formula, space group, case, functional, result
Mg6S4TeSe, P1, -, HSE06, calculated band gap 3.46 eV
Ni4Co5Rh, P1, "Cu on the Ni site (site 2 of 4), sublattice concentration 1/12", r2SCAN, cell parameter a 4.321 angstrom; cell length b 5.003 angstrom; c-axis length 5.614 angstrom; mean dopant–neighbour distance over the 12 closest atoms 2.512 angstrom; ΔV_atom/V_atom 0.330 %
Al2Si2O7, P21/c, "(010) facet, d_slab = 14.0 Å", MS0, calculated smallest direct gap 4.975 eV
Ga7P3AsSb3, P1, "neutral P vacancy (site 1 of 3), supercell size: 42 atoms", r2SCAN, calculated ε(lowest unoccupied) − ε(highest occupied) 0.000 eV